DFT results

We ran PBE on Y2Pd8GaAl (Cmmm) and found that its density of states within about 0.4 eV of the Fermi level is 0.372 states/eV per atom.
We ran PBEsol on CuLaO3Rb (#44) (at 2 GPa) and found that its lattice constant a is 3.625 Å, its lattice constant b is 4.024 Å, its lattice constant c is 12.27 Å, its density is 6.232 g/cm³ and its mean distance to the nearest neighbour is 2.096 Å.
We ran PBE on D022 tantalum trialuminide and found that its density of states within about 0.2 eV of the Fermi level is 0.163 states/eV per atom, its mean Fermi velocity is 3.458 10⁵ m/s, its shear modulus (Hill average) is 103.8 GPa, its Young's modulus (Hill average) is 246.7 GPa, its elastic constant C11 is 248.1 GPa and its elastic constant C12 is 96.39 GPa.
When Cs2Pb2ClBr5 (Fmm2) (-1.6% biaxial strain in the (010) plane) is calculated with SevenNet-l3i5 (machine-learned potential), the energy relative to the unstrained cell is 2.171 meV/atom and the mean in-plane stress, positive in tension is -0.542 GPa.